First-principles data

crystal & case & theory & remark & result \\
\hline
Si(100)-(2×1) with Cl-saturated dimers (1 Cl on each dimer Si) & one impact of a neutral 50 eV Ar atom, incident along the normal, on a line that passes 0.51 Å from Cl 1.9 Å above the top and 0.27 Å from Si at the top, slab at 0 K, depths below the host's highest atom, negative above it & r2SCAN molecular dynamics & one trajectory, not a mean & instantaneous separation r between the projectile and its nearest neighbour at 0.8 fs 3.66 Å; instantaneous separation r between the projectile and its nearest neighbour at 5 fs 3.01 Å; instantaneous separation r between the projectile and its nearest neighbour at 9.2 fs 2.38 Å; instantaneous separation r between the projectile and its nearest neighbour at 13.5 fs 1.78 Å; instantaneous separation r between the projectile and its nearest neighbour at 18.7 fs 1.40 Å; instantaneous separation r between the projectile and its nearest neighbour at 27.9 fs 2.30 Å \\
clean Pt(111) surface & one impact of a neutral 14.3 eV Xe atom, incident at 45° from the normal, on a line that passes 1.40 Å from Pt at the top and 1.12 Å from Pt at the top, slab at 0 K, depths below the host's highest atom, negative above it & r2SCAN molecular dynamics & one trajectory, not a mean & instantaneous separation r between the projectile and its nearest neighbour at 1.3 fs 4.42 Å; instantaneous separation r between the projectile and its nearest neighbour at 16.5 fs 3.90 Å; instantaneous separation r between the projectile and its nearest neighbour at 30.6 fs 3.47 Å; instantaneous separation r between the projectile and its nearest neighbour at 44.8 fs 3.13 Å; instantaneous separation r between the projectile and its nearest neighbour at 59 fs 2.80 Å; instantaneous separation r between the projectile and its nearest neighbour at 73.7 fs 2.42 Å \\